DFT-r2SCAN predicts that a (1 0 0) slab of Ti5CoSb2 [I4/mcm, #140] has a r²SCAN adsorption energy of F of -2.85 eV.
DFT-PBEsol predicts that a (0 0 1) slab of ZrPt5Al [P4/mmm, #123] has a surface energy per unit area of 2.04 J/m2.
r2SCAN+rVV10 predicts that ZnN4H8Cl2 [C2/m, #12] has a shear modulus G of 17 GPa and an elastic modulus of 44 GPa.
r2SCAN+rVV10 gives ordered In0.5Al0.5S [P63mc, #186] a theoretical energy band gap of 1.55 eV.
r2SCAN+U predicts that TiVSbO6 [Pca21, #29] has a bulk modulus of 211 GPa.
r2SCAN+rVV10 gives PbWTe3 [P-1] a formation energy per atom of -0.23 eV per atom.
DFT-r2SCAN predicts that Lu2ReAl3 [P63/mmc, #194] has a volume per atom of 18.6 Å3/atom.
r2SCAN+rVV10 gives InGa2Hf3Se9 [P-31m, #162] a magnetic moment per atom of 0.00 μ_B/atom.